Calculated properties

InSe on phosphorene | r2SCAN+rVV10 with HSE06 band edges | conduction-band edge of the top layer above that of the bottom layer -0.244 eV